First-principles data

r2SCAN run on MgMnTeO6 (space group P312), neutral Te interstitial, 27-atom cell (remark: not the ground state) finished: largest atomic shift in the host crystal = 2.104 Å
r2SCAN run on NiBa3Sb2O9 (space group P-3m1), point defect Cu_i^{×}, supercell of 30 atoms finished: largest atomic shift in the host crystal = 1.182 Å
r2SCAN run on PtAu2Cu3 (space group C2/m), neutral O interstitial, 36-atom cell finished: largest atomic shift in the host crystal = 0.450 Å
r2SCAN run on NaBa3N (sodium barium nitride) (space group P63/mmc), point defect B_i^{×}, supercell of 30 atoms finished: largest atomic shift in the host crystal = 1.076 Å